First-principles data

| Crystal | System | Theory | Remark | Result |
|---|---|---|---|---|
| the aqueous cleavage of the Si-O bond of Si(OH)2F-OSi(OH)3 (a cluster model of SiO2) by F⁻ | 4 further explicit waters, etchant at 1 mol/L, associative path | ωB97M-V/C-PCM//B3LYP-D4 | this method missed its lab check | Gibbs energy barrier at 25 °C (largest rise from the reactants or any minimum reached first) 60.3 kJ/mol; log10 of the Eyring rate per bond in s⁻¹ (25 °C, 1 mol/L of etchant) 2.2 |
| aqueous reaction TiF3-OSi(OH)3 + F⁻ (Ti–O cleavage, Ti silicate cluster model) | 3 further explicit waters, etchant at 1 mol/L, a path on which the metal first binds the new group | PBE0-D3(BJ)/SMD//B3LYP-D4 | this method missed its lab check; the metal has fewer neighbors than in many solids, so may react far more easily than its film; the metal may hold too few waters; ωB97M-V's barriers on metals are below measured ones; forms with a further bridge, which can be much lower, were left out | Gibbs energy barrier at 25 °C (largest rise from the reactants or any minimum reached first) 38.1 kJ/mol; log10 of the Eyring rate per bond in s⁻¹ (25 °C, 1 mol/L of etchant) 6.1 |
| H2O2/NH3 oxidation of the Si-Si bond in SiH(OSiH3)2-SiH3, a cluster model of the native oxide on silicon, in water | 3 further explicit waters, etchant at 1 mol/L, its parts already together, multistep oxidation | ωB97M-V/SMD//B3LYP-D4 | this method missed its lab check; rough, as its top isn't a saddle | Gibbs energy barrier at 25 °C (largest rise from the reactants or any minimum reached first) 57.4 kJ/mol; log10 of the Eyring rate per bond in s⁻¹ (25 °C, 1 mol/L of preassociated etchant) 2.7 |
| aqueous cleavage of the Si-O bond of Si(OH)-O at a corner of the cage Si4O6, whose other corners bear H (a cluster model of SiO2) by water (helped by H3PO4) | 3 further explicit waters, etchant at 1 mol/L, an alternative to the lowest path found, associative path | ωB97M-V/C-PCM//B3LYP-D4 | this method missed its lab check | Gibbs energy barrier at 25 °C (largest rise from the reactants or any minimum reached first) 89.7 kJ/mol |
| aqueous etching of the Si-Si bond of an edge SiHF-Si on a ten-atom silicon cage capped with H (a cluster model of a (100) silicon face) by neutral HF with H3O⁺ | 3 further explicit waters, etchant at 1 mol/L, its parts already together, an alternative to the lowest path found, associative path | PBE0-D3(BJ)/SMD//B3LYP-D4 | this method missed its lab check; the vibrations don't confirm a saddle | Gibbs energy barrier at 25 °C (largest rise from the reactants or any minimum reached first) 116.2 kJ/mol |
| Si–H bond of Si(GeH3)3–H, a SiGe cluster model, cleaved by HF with H3O⁺ in water | 3 further explicit waters, etchant at 1 mol/L, its parts already together, direct path with no adduct | PBE0-D3(BJ)/SMD//B3LYP-D4 | this method missed its lab check | Gibbs energy barrier at 25 °C (largest rise from the reactants or any minimum reached first) 108.6 kJ/mol; log10 of the Eyring rate per bond in s⁻¹ (25 °C, 1 mol/L of preassociated etchant) -6.2 |
| H2SO4-mediated Si–O bond hydrolysis in Si(OSiH3)3–OH (SiO2 cluster model) in water | 3 further explicit waters, etchant at 1 mol/L, its parts already together, associative path | ωB97M-V/C-PCM//B3LYP-D4 | this method missed its lab check | Gibbs energy barrier at 25 °C (largest rise from the reactants or any minimum reached first) 69.4 kJ/mol; log10 of the Eyring rate per bond in s⁻¹ (25 °C, 1 mol/L of preassociated etchant) 0.6 |
| HF/H3O⁺ etching step that cleaves the Si-H bond of Si(OH)3-H in aqueous solution | 3 further explicit waters, etchant at 1 mol/L, its parts already together, associative path | DLPNO-CCSD(T)/CBS//B3LYP-D4 plus ωB97M-V/SMD solvation | this method missed its lab check | Gibbs energy barrier at 25 °C (largest rise from the reactants or any minimum reached first) 77.3 kJ/mol; log10 of the Eyring rate per bond in s⁻¹ (25 °C, 1 mol/L of preassociated etchant) -0.8 |
| oxidation of the Si–Ge bond in SiH(GeH3)(OH)-GeH3 (a cluster model of SiGe) by aqueous H2O2 in the presence of HF | 3 further explicit waters, etchant at 1 mol/L, its parts already together, multistep oxidation | LC-ωPBE-D3(BJ)/SMD//B3LYP-D4 | this method missed its lab check; ωB97M-V's barriers for Ge and SiGe are far above those from measured etch rates | Gibbs energy barrier at 25 °C (largest rise from the reactants or any minimum reached first) 105.7 kJ/mol; log10 of the Eyring rate per bond in s⁻¹ (25 °C, 1 mol/L of preassociated etchant) -5.7 |
| aqueous oxidation of the Si-Si bond of SiH-Si at a corner of a ten-atom cage cut from silicon and capped with H, as on a (111) face (a cluster model of silicon) by peracetic acid with HF | 3 further explicit waters, etchant at 1 mol/L, its parts already together, an alternative to the lowest path found, one-step oxidation | r²SCAN-D4/SMD//B3LYP-D4 | this method missed its lab check | Gibbs energy barrier at 25 °C (largest rise from the reactants or any minimum reached first) 81.1 kJ/mol |
| wet-chemical cleavage of Si(OSiH3)(SiH3)2-H at the Si-H bond by HF2⁻ together with NH4⁺ in aqueous medium, as a model of native oxide on Si | 3 further explicit waters, etchant at 1 mol/L, its parts already together, associative path | ωB97M-V/C-PCM//B3LYP-D4 | this method missed its lab check | Gibbs energy barrier at 25 °C (largest rise from the reactants or any minimum reached first) 71.2 kJ/mol; log10 of the Eyring rate per bond in s⁻¹ (25 °C, 1 mol/L of preassociated etchant) 0.3 |
| reaction of HF with Si(GeH3)(SiH3)(OH)–GeH3 (model compound for SiGe) that cleaves the Si–Ge linkage in aqueous solution | 3 further explicit waters, etchant at 1 mol/L, an alternative to the lowest path found, associative path | ωB97M-V/C-PCM//B3LYP-D4 | this method missed its lab check; rough, as a constrained structure stands in for a saddle; ωB97M-V's barriers for Ge and SiGe are far above those from measured etch rates | Gibbs energy barrier at 25 °C (largest rise from the reactants or any minimum reached first) 78.1 kJ/mol |